{"compound": "rhombohedral Ti2SbTe2", "space_group": "R-3m", "system": "2D sheet, 1L nanosheet", "method": "r2SCAN+SOC", "work function [eV]": 4.78}
{"compound": "SrFeB", "space_group": "P4/nmm", "system": "(100) surface, 7.4 Å film", "method": "r²SCAN", "remark": "doubtful", "work function [eV]": 2.95}